Simulation summary

K3TaO8 (I-42m), -0.75% biaxial strain in the (001) plane by DFT-PBEsol -> lowest optical phonon frequency at Γ (imaginary shown as negative) 25.81 cm⁻¹, mean high-frequency relative permittivity 2.755, directionally averaged long-wavelength refractive index 1.660, birefringence (ne − no) 0.011
rutile NiF₂ (P4₂/mnm) by MACE-MPA-0 (machine-learned potential) -> lowest optical phonon frequency at Γ (imaginary shown as negative) 26.13 cm⁻¹
W3Ge2Si4 (Cm) by PET-OMat-S (machine-learned potential) -> lowest optical phonon frequency at Γ (imaginary shown as negative) 110.2 cm⁻¹
ZnSiN₂ (P3m1) by PET-OMAD-S (machine-learned potential) -> lowest optical phonon frequency at Γ (imaginary shown as negative) 173.2 cm⁻¹
BaCaNb₂O₆ (P4/mmm) by SevenNet-l3i5 (machine-learned potential) -> lowest optical phonon frequency at Γ (imaginary shown as negative) -99.12 cm⁻¹
hcp Ru, shear strain of +3.38% between the [0001] and [1-100] directions by EAM (force field) -> lowest optical phonon frequency at Γ (imaginary shown as negative) 152.8 cm⁻¹
Li₂HCl (R-3m), +1% uniaxial strain parallel to [1-100] by DFT-PBEsol -> lowest optical phonon frequency at Γ (imaginary shown as negative) 212.1 cm⁻¹, mean high-frequency relative permittivity 3.503
Pb3SnTi2O9 (Cmmm) by MACE-MPA-0+D3(BJ) (machine-learned potential) -> lowest optical phonon frequency at Γ (imaginary shown as negative) -152.7 cm⁻¹